compound, space group, system, method, result
diamond cubic Si, Fd-3m, "N on Si's site next to interstitial O, charge -1, C1 symmetry", RPBE at r²SCAN's lattice, average distance between the defect O and its 2 neighbouring Si atoms in a supercell of 64 lattice sites sampled at a single k-point 1.645 Å; average distance between the defect N and its 3 neighbouring Si atoms in a supercell of 64 lattice sites sampled at a single k-point 1.821 Å
β-Si3N4, P63/m, "Mg on Si's site next to O on N's site, charge -1, Cs symmetry", PBEsol at r²SCAN's lattice, mean O–Si distance (defect O to 2 Si neighbours) 1.688 Å